{"formula": "Ac2CuGa3 intermetallic", "sg": "P6/mmm", "case": "(20-21) slab", "xc": "r²SCAN", "surface energy [J/m²]": 0.88}
{"formula": "VBO4", "sg": "C2/c", "xc": "r²SCAN", "mean surface energy of the equilibrium shape [J/m²]": 0.30, "share of the equilibrium shape on its main form of face [%]": 56, "flatness of the equilibrium shape": 1.91, "elongation of the equilibrium shape": 1.21, "sphericity of the equilibrium shape": 0.81, "formation energy of a 5 nm particle [eV per atom]": -2.444}